## the reaction CH3* → CH2* + H* on Ru(0001)
r2SCAN+rVV10//rev-vdW-DF2 results
remark: the same calculation in rev-vdW-DF2 missed its lab check
activation energy from the adsorbed reactant: 0.43 eV